Relaxed structures from a DFT study of the aqueous cleavage of the Ge-Ge bond of Ge(GeH3)(OH)F-GeH3 (a cluster model of germanium) by OH⁻; 3 further explicit waters

They can include metastable forms and fragments. Learned potentials proposed many of the starting structures.

The reactants' complex (1 F, 3 Ge, 14 H and 5 O atoms, charge -1, singlet), relaxed in B3LYP-D4 in a continuum of water:
23
pbc="F F F"
O 0.075 0.812 -0.766
Ge 1.082 -0.586 -0.441
F 2.505 -0.401 -1.594
Ge 0.002 -2.658 -1.188
Ge 2.144 -0.497 1.768
O -2.418 0.201 -0.048
O -0.728 1.028 -3.282
O -1.785 1.463 2.4
O 0.336 2.702 1.033
H -1.604 0.614 -3.294
H -1.29 -2.872 -0.373
H -0.367 -2.552 -2.682
H 0.924 -3.876 -0.983
H 3.195 -1.617 1.908
H 1.074 -0.679 2.862
H 2.834 0.868 1.966
H -2.441 -0.768 -0.023
H 0.281 1.987 0.317
H -0.421 0.939 -2.329
H -1.484 0.419 -0.351
H -2.109 0.956 1.623
H -1.01 1.946 2.035
H 1.204 2.571 1.444

The products' complex (1 F, 3 Ge, 14 H and 5 O atoms, charge -1, singlet), relaxed in B3LYP-D4 in a continuum of water:
23
pbc="F F F"
O 0.321 1.319 -0.7
Ge -0.992 0.584 0.476
F -2.474 0.102 1.697
Ge 0.17 -1.44 1.178
Ge -0.668 -1.956 -2.973
O -0.851 2.121 1.468
O 2.805 1.096 0.313
O -2.243 0.629 -0.853
O 1.701 2.348 2.584
H 0.357 0.789 -1.511
H -0.8 -2.635 1.234
H 1.333 -1.778 0.224
H 0.743 -1.209 2.592
H -0.067 -3.123 -3.777
H 0.405 -0.868 -2.792
H -1.866 -1.371 -3.741
H -1.494 2.059 2.191
H 1.894 1.155 -0.092
H 2.943 0.148 0.461
H -3.074 0.277 -0.498
H -1.128 -2.462 -1.598
H 2.211 1.905 1.872
H 0.778 2.307 2.245

An intermediate (1 F, 3 Ge, 14 H and 5 O atoms, charge -1, singlet), relaxed in B3LYP-D4 in a continuum of water:
23
pbc="F F F"
O 0.2 2.205 -0.278
Ge 0.824 0.436 0.067
F 1.325 -1.641 0.568
Ge 0.105 -0.54 -2.046
Ge 3.127 0.838 0.758
O -0.35 0.214 1.484
O -2.492 2.203 -0.811
O -0.722 -3.225 0.947
O -2.829 -0.344 0.468
H 0.43 2.81 0.444
H -0.381 0.532 -3.045
H -1.046 -1.537 -1.801
H 1.277 -1.307 -2.689
H 3.335 0.339 2.203
H 3.489 2.339 0.703
H 4.096 0.072 -0.164
H -0.1 -0.607 1.938
H -2.745 1.346 -0.408
H -1.521 2.257 -0.628
H -1.487 -2.633 0.906
H 0.058 -2.629 0.786
H -2.657 -0.951 -0.268
H -1.935 -0.179 0.863

An intermediate (1 F, 3 Ge, 14 H and 5 O atoms, charge -1, singlet), relaxed in B3LYP-D4 in a continuum of water:
23
pbc="F F F"
O -0.093 1.937 0.587
Ge 1.127 0.854 1.341
F 2.053 2.026 2.335
Ge 2.583 -0.422 -0.141
Ge -0.11 1.188 -2.663
O -0.414 -2.405 1.517
O -1.931 -1.29 -0.451
O -2.664 0.999 0.925
O 0.287 -0.024 2.649
H -0.063 1.847 -0.415
H 3.506 -1.259 0.756
H 3.375 0.58 -0.99
H 1.676 -1.309 -1
H -0.699 -0.307 -2.75
H -1.021 1.74 -3.857
H 1.148 0.859 -3.593
H 0.388 -2.791 1.133
H -1.434 -0.942 -1.216
H -2.25 -0.483 0.022
H -2.8 0.779 1.859
H -1.761 1.399 0.889
H -0.925 -2.052 0.743
H 0.021 -0.924 2.321
